[r2SCAN + dilute-defect thermodynamics] TiSi2 in Cmcm, 0.2 at.% excess Ti (remark: this method missed its lab check on diffusion in compounds): effective diffusion activation energy along [100] at 300 °C, Si vacancy mechanism, sum of formation and migration energies = 1.02 eV, effective activation energy for Si interstitial-mediated diffusion along the a axis at 300 °C (formation + migration) = 5.91 eV